First-principles data

At the r2SCAN meta-GGA level, an O atom (bonded to 2 Ga and 2 Zn; 3.31 Å from the defect) at interstitial H (charge -1; as a hydroxyl; nearest metals Ga at 2.4 Å, Ga at 2.5 Å, Ga at 2.7 Å, In at 2.8 Å and Ga at 2.9 Å) in InGaZnO₄ (amorphous) (remark: not checked against measurements; a learned potential made the glass; it may ionize in a larger cell; metals trap two of the electrons, and in HSE06 such forms are almost never as stable as charge +1; without the cell's charged background, about 0.2 eV higher per unit of positive charge; with the core hole its sign may differ) shows an initial-state ΔBE(O 1s) vs. the O mean in the defect-free film of -0.33 eV and an O 1s binding energy shift without final-state effects, relative to the same atom in the absence of the defect of -0.04 eV.
According to transition-state theory on r2SCAN+rVV10, the etch step (*Si)2GeCl2 + HCl(g) → (*Si)GeCl3 + *SiH (HCl breaking the Ge-Si back bond; once the site has reacted with 1 Cl2; Ge in place of the reacting Si atom) on Si(100)-(2×1) slab fully Cl-capped at the dimers, one Cl per dimer atom (1.18 nm² cell) (remark: this method missed its lab check on barriers; a lower path may exist; includes the strain of a crowded layer) has a log10 of the rate per empty site in s⁻¹ for gas-phase reactant at 1 Torr crossing the barrier at 25 °C of -20.4, a log10 of the rate per empty site in s⁻¹ for gas-phase reactant at 1 Torr crossing the barrier at 250 °C of -10.6, a log10 of the rate per empty site in s⁻¹ for gas-phase reactant at 1 Torr crossing the barrier at 600 °C of -5.3, a log10 of the rate constant (s⁻¹) from the adsorbed state at 25 °C of -15.6, a log10 of the rate constant (s⁻¹) from the adsorbed state at 250 °C of -4.3 and a log10 of the rate constant (s⁻¹) from the adsorbed state at 600 °C of 1.8.
According to HSE06+rVV10 on r2SCAN+rVV10 geometries, Bi/1H-MoS₂ free-standing monolayer with a four-S vacancy cluster made of two adjacent empty columns (one Bi atom) (where it lands, in a periodic sheet of 77 atoms) has a HOMO level, with the atom-side vacuum level as zero of -5.98 eV and a lowest unoccupied level relative to vacuum on the atom side of -5.23 eV.
According to LAK on r2SCAN geometries, hexagonal SiC (4H, P6₃mc) containing 3.8×10²⁰ Te atoms/cm³ in place of 0.781% of the Si atoms (periodic array of neutral dopants, site beside 4 C (hexagonal), at the undoped r2SCAN lattice, site symmetry 3m, no spin-orbit coupling) (remark: not checked against measurements; another form is close in energy, and other methods may prefer it) has an Ω_cell × rms electron–dopant matrix element M_kk′ for k and k′ 1.18 Å⁻¹ apart at 0.00 eV from the band edge of 50 eV Å³.
At the PW6B95-D3(BJ)//ωB97X-D3(BJ) level, the prereaction complex for the addition MoO₂F₂(g) + CH₃OH(g) → Mo(OHCH₂O)(OH)F₂(g) (singlet) (remark: not checked against measurements) shows a ΔH(298 K) relative to separated reactants of -56.2 kJ/mol.
According to PBE0-D3(BJ)//ωB97X-D3(BJ), the reaction LaFCl₂(g) + e⁻ → LaFCl⁻(g) + Cl(g) (remark: not checked against measurements) has a reaction threshold energy from thermochemistry at 0 K of 4.25 eV.
According to r2SCAN meta-GGA, an O atom (neighbours Ga at 1.85 Å (which has 4 O), Ga at 1.98 Å (5 O), In at 2.13 Å (5 O); 3.13 Å from the defect) at an O vacancy (charge 0; the missing O was bonded to 4 In; nearest metals In at 1.9 Å, In at 2.1 Å, In at 2.2 Å, Ga at 3.3 Å and In at 3.6 Å) in amorphous ternary oxide containing indium and gallium in a mole ratio of 1 to 2 (remark: not checked against measurements; a learned potential made the glass; with the core hole its sign may differ) has an initial-state ΔBE(O 1s) vs. the O mean in the defect-free film of -0.14 eV and an O 1s binding energy shift without final-state effects, relative to the same atom in the absence of the defect of -0.47 eV.
At the r2SCAN meta-GGA level, the Rh2Si-terminated MnP-type RhSi(101) / 7 atomic planes of N-terminated rock-salt TiN(111) / Rh2Si-terminated MnP-type RhSi(101) junction (listed from the bottom up, matched at 4:14:4 surface cells, strained by up to 3.8%, each crystal's close-packed rows turned from the last one's by 8° then 8°, the two leads aligned) (remark: an idealized interface; a lower structure may exist) shows a net Bader charge of the lower RhSi layer normalised by area of 7.3 e/nm², an electrons lost per unit area by the TiN (Bader analysis, negative if gained) of -15.0 e/nm² and a net Bader charge per area σ_Bader of the upper RhSi of 7.7 e/nm².
According to DFT (PBEsol), diffusion of the Co vacancy along the coincidence interface of B20 CoSi(001) with N-terminated TiN(111) (matched at 6:15 surface cells, rotated by 0°, TiN strained by 1.5% and -2.4%) (remark: the same calculation in r2SCAN missed its lab check; an idealized interface; not relaxed in its magnetic state; the interface was relaxed in a higher electronic state) has a ΔE_seg (reference: same defect in bulk CoSi, negative = segregation favored) of -0.81 eV.
According to RPBE//r2SCAN+rVV10, an inhibitor layer of HCOOH (bound by HCOOH → CHO2* + ½ H2) on bare (110) face of molybdenum (1.54 nm² cell) (remark: r2SCAN+rVV10 missed its lab check on layers' densities and losses) has a stepwise reaction energy per added molecule for a coverage increase from 0 to 0.7 molecules/nm² of -1.19 eV, a stepwise reaction energy per added molecule for a coverage increase from 0.7 to 1.3 molecules/nm² of -1.24 eV, a stepwise reaction energy per added molecule for a coverage increase from 1.3 to 2 molecules/nm² of -1.11 eV, a stepwise reaction energy per added molecule for a coverage increase from 2 to 2.6 molecules/nm² of -1.23 eV, a stepwise reaction energy per added molecule for a coverage increase from 2.6 to 3.9 molecules/nm² of -1.16 eV and a stepwise reaction energy per added molecule for a coverage increase from 3.9 to 5.2 molecules/nm² of -1.06 eV.
According to rev-vdW-DF2, the band of the bend of OH bonded to Si (the highest in wavenumber of 4 such; one mode per cell) at the reacting site before the step O-H* + Hf(NEtMe)4 → O-Hf(NEtMe)3* + HNEtMe on a-SiO₂ with 4.1 surface OH sites per nm² (1.5 nm² cell) (remark: such values missed their lab check in r2SCAN+rVV10; one small patch, and a learned potential made the glass) has a harmonic wavenumber of 1143 1/cm.
According to r2SCAN meta-GGA, a Zn atom (neighbours O at 1.92, 1.93, 1.99 and 2.14 Å; H at 1.88 Å; nearest metal Zn at 2.64 Å; 1.88 Å from the defect) at interstitial H (charge 0; as H on metal; nearest metals Zn at 1.6 Å, Zn at 1.7 Å, Zn at 1.9 Å, Zn at 3.2 Å and Zn at 3.2 Å) in amorphous In-Ga-Zn-O (In:Ga:Zn = 2:1:3) (remark: a learned potential made the glass; the structure isn't a minimum in HSE06; this form is never the stable one in HSE06) has a site-projected s spin magnetisation (PAW sphere) of -0.004 electrons, a p contribution to the atom's net spin in its projector augmented-wave (PAW) sphere of -0.003 electrons and an atomic d spin population ρ_d within the PAW radius of 0.029 electrons.
According to ωB97M-V/SMD//B3LYP-D4, Si–Ge oxidation by HO₂⁻(aq) in SiGe modeled as the Si(GeH₃)₃-GeH₃ cluster (3 further explicit waters, etchant at 1 mol/L, multistep oxidation) (remark: this method missed its lab check; the change with temperature is unreliable; ωB97M-V's barriers for Ge and SiGe are far above those from measured etch rates) has a maximum Gibbs energy rise from the reactants or any minimum to a later transition state at 80 °C of 79.8 kJ/mol and a log10 k (Eyring, per bond, k in s⁻¹, 80 °C, 1 M etchant) of 1.1.
At the DFT (PBEsol) level, polar orthorhombic (Pca21) Hf₀.₅Zr₀.₅O₂ with Ce on 6.25% of the cation sites ((111) film at 0% biaxial strain, one quasi-random Hf15Zr15Ce2O64 cell, uniform polarization reversal through the tetragonal structure) (remark: not checked against measurements) shows a switching barrier E_b of 48.1 meV per formula unit, an energy offset of the reversed-polarization state from the starting state, without dopant migration of 2.8 meV per formula unit and a spontaneous polarisation along c, taken as half the switched charge of 51.8 μC/cm².
At the DFT (PBEsol) level, Y on Rh's site in Rh (Fm-3m) (remark: this method missed its lab check) shows a defect relaxation volume of 8.9 Å³, a dE_f/dε for biaxial strain in the (111) plane, tension positive of -241 meV/% and a strain coefficient of the formation energy for uniaxial stress along [100], tension positive of -64 meV/%.
At the DFT-LDA level, the polar Pca2₁ phase of Hf₀.₅Zr₀.₅O₂ with 12.5 cat.% La and 12.5 cat.% Ta (stress-free, one quasi-random Hf12Zr12La4Ta4O64 cell, uniform polarization reversal with the polar and spacer layers swapping roles) (remark: not checked against measurements; the polar phase is strongly distorted; the saddle didn't fully converge) shows a switching barrier E_b of 20.7 meV per formula unit.
According to rev-vdW-DF2//r2SCAN+rVV10, BCl3 adsorbed on Cl-covered Si₀.₅Ge₀.₅(100)-(2×1) in which both atoms of every dimer carry one Cl each (1.22 nm² cell) (remark: not checked against measurements; one random arrangement of the alloy) has an E_ads of the molecule (negative = bound) of -0.23 eV.
At the a collision-limit estimate on ωB97M(2)//PBE0-D3(BJ) level, the gas-phase reaction SnMe2F2 → SnMeF2 + Me (remark: not checked against measurements) shows an upper bound on log10(k∞/s⁻¹) at 200 °C of -14.0, an upper bound on log10(k∞/s⁻¹) at 300 °C of -8.3 and an upper bound on log10(k∞/s⁻¹) at 400 °C of -4.3.
At the scalar-relativistic Hartree-Fock level, a free pair of neutral boron and carbon atoms (lowest electronic state found, relative to the separate atoms) (remark: not checked against measurements) shows an interatomic potential at 0.05 Å of 6371.5 eV, an interatomic potential at 0.07 Å of 4102.8 eV, an interatomic potential at 0.1 Å of 2495.8 eV, an interatomic potential at 0.125 Å of 1788.0 eV, an interatomic potential at 0.15 Å of 1335.1 eV and an interatomic potential at 0.2 Å of 799.3 eV.
According to r2SCAN meta-GGA, the nickel interstitial (Niᵢ) in GaN (net spin 1 μB at charge +1 and 0 μB at charge 0) (remark: such energies were too low in their lab check) has a vertical emission energy for recombination of a conduction band electron with the defect in charge state +1 of 0.23 eV, a vertical optical ionization energy, electron to the conduction band, initial charge state 0 of 1.58 eV, a vertical transition energy for radiative hole capture, initial charge state 0 of 0.78 eV and an E_opt (vertical), hole photoionization to the valence band from charge +1 of 2.13 eV.
According to r2SCAN meta-GGA, the perfect dislocation of 60° character in cubic BN (F4̄3m, #216) (Burgers vector 1/2⟨110⟩, line along ⟨110⟩, glide plane (111), lowest core structure found, dipole array with cores 12 Å apart) (remark: not checked against measurements) has a minimum B-N bond length at the B core of 1.43 angstrom, a max. B-N bond length, B core of 1.72 angstrom and a d(B-B) at the B core of 1.70 angstrom.
According to DFT-LDA, the polar Pca2₁ phase of HfO₂ with 12.5 cat.% Al and 12.5 cat.% Nb (stress-free, one quasi-random Hf24Al4Nb4O64 cell, single domain, axis 1 the long one and 3 along the polarization as counted from fluorite) (remark: not checked against measurements) has an effective piezoelectric coefficient d33,f of a clamped film along c of -4.14 pm/V.
At the DFT-LDA level, Ba-substituted polar orthorhombic ZrO₂ with Ba on 6.25% of cation sites and 3.12% of the O sites vacant to compensate it ((111) film at 0% biaxial strain, one quasi-random Zr30Ba2O62 cell, single domain, axis 1 the long one and 3 along the polarization as counted from fluorite) (remark: not checked against measurements) shows a stiffness matrix element C11 of 358 GPa, a stiffness matrix element C22 of 315 GPa, a stiffness matrix element C33 of 320 GPa, a stiffness matrix element C23 of 105 GPa, a stiffness matrix element C13 of 115 GPa and a stiffness matrix element C12 of 141 GPa.
At the HSE06 (partly with r2SCAN force constants) + T-matrix and Boltzmann transport level, a substitutional calcium impurity at the tin site (Ca_Sn) in tetragonal rutile SnO₂ (charge -2, no free-carrier scattering, 1e20 defects/cm³, averaged over directions) (remark: the same calculation in r2SCAN missed its lab check on dopants that give free carriers; the defect's scattering is probably a little low) shows a k_L (T = 300 K, boundary scattering length 20 nm) of 10.5 W/mK, a k_L (T = 300 K, boundary scattering length 100 nm) of 19.2 W/mK and a k_L (T = 300 K, boundary scattering length 1000 nm) of 30.0 W/mK.
According to ωB97M-V/SMD//B3LYP-D4, the oxidation of the Si–C bond in Si(OH)₃-CH₃ (a cluster model of a low-k organosilicate dielectric) by aqueous H₂O₂ (3 further explicit waters, etchant at 1 mol/L, multistep oxidation) (remark: this method missed its lab check; probably too high, as this functional overestimates saddles with a long O-O bond) has an electronic energy of the second transition state relative to the separated reactants (C-O forms, Si-C breaks and O-O breaks) of 113.7 kJ/mol.
At the r2SCAN-D4/SMD//B3LYP-D4 with no outer waters level, the aqueous conversion of [Co(C2HO4)(H2O)5]⁺ (octahedral, quartet, ligand bound by 1 carboxyl O, protonated at carboxyl O) to [Co(C2HO4)(H2O)4]⁺ (octahedral, quartet, ligand bound by 2 carboxyl O, protonated at carboxyl O) (balanced by liquid water; ligand, in any protonation state: oxalate) (remark: not checked against measurements) shows a change in standard Gibbs free energy at 25 °C of -9.8 kJ/mol.
At the r2SCAN meta-GGA level, the Σ29 (423)[11-2] symmetric tilt grain boundary in fluorite CoSi2 (remark: not checked against measurements) shows a grain-boundary energy γ_GB of 1.323 J/m2 and an area-normalised excess volume of 0.23 angstrom.
At the BEEF-vdW on rescaled rev-vdW-DF2 geometries level, Cl substituting for one Si atom in the outermost atomic layer of Si-terminated ZrSi₂(021) (axes c < a < b, Cl relaxes off the site) (remark: the same calculation in rev-vdW-DF2 missed its lab check on pure metals) shows a Cl_Si defect formation energy with chemical potentials fixed by gas-phase HCl minus ½ H₂ for Cl and the elemental solid for Si of -1.74 eV and an energy change on moving the impurity to this site from an equivalent site 5.6 Å below the surface of -3.98 eV.
At the PBEsol + Boltzmann transport level, silicon adsorption system on fcc iridium (100) with one adsorbed atom per cell (118 Å² surface cell) (remark: the same calculation in r2SCAN missed its lab check) shows a diffuse scattering fraction 1 - p (0 for specular scattering) of 0.418, a surface-scattering contribution to the resistivity–thickness product per surface, thick-film limit of 3.06 μΩ cm nm, a cross section for diffuse scattering per defect of 18.3 Å² and an excess ρ·t over the clean surface for a normalized defect density of 1 nm⁻² of 1.34 μΩ cm nm.
According to unimolecular rate theory on ωB97M-V//PBE0-D3(BJ), gaseous AlCpI2 (10 Pa in 100 Pa of N2) (remark: this method missed its lab check on main-group rates) has a log10(k_max / s⁻¹) for total one-step unimolecular decomposition at 100 °C, with k_max an upper bound of -25.8, a log10(k_max / s⁻¹) for total one-step unimolecular decomposition at 200 °C, with k_max an upper bound of -16.5, a log10(k_max / s⁻¹) for total one-step unimolecular decomposition at 300 °C, with k_max an upper bound of -10.3, a log10(k_max / s⁻¹) for total one-step unimolecular decomposition at 400 °C, with k_max an upper bound of -6.0 and a temperature at which the upper bound on the total single-step unimolecular decomposition rate constant reaches 0.01 s⁻¹ of 525 °C.
According to scalar-relativistic r2SCAN, a free pair of neutral fluorine and silicon atoms (lowest electronic state found) has a HOMO level at 0.1 Å separation of -2.51 eV, a HOMO level at 0.125 Å separation of -2.63 eV, a HOMO level at 0.15 Å separation of -1.80 eV, a HOMO level at 0.2 Å separation of -5.16 eV, a HOMO level at 0.25 Å separation of -6.36 eV and a HOMO level at 0.3 Å separation of -6.01 eV.
According to RPBE, a single adsorbed ruthenium atom on (100)-oriented copper strained 1.5% in biaxial tension (remark: not checked against measurements) has an adatom migration barrier for hopping in the most favorable direction of 0.802 eV and an energy barrier for the exchange mechanism with a surface atom of 0.476 eV.